Simulation summary

- Si(111)-2×2 with adatoms plus rest atoms, clean, surface Si atom (bonded to 3 Si, and to O of the adsorbate; 1.1 Å below the adsorbate-free surface's top heavy atom) beside reacted MoO2Cl2 (split into ClMoO2 (on Si) and Cl (on Si)), coverage 0.65 per nm²: r²SCAN ΔSCF on r²SCAN+rVV10 geometries (remark: its lab check passed, but had no case like this; the real surface's full reconstruction is left out; other products may be lower) initial-state component of the Si 2p3/2 binding energy shift with respect to the substrate line 0.66 eV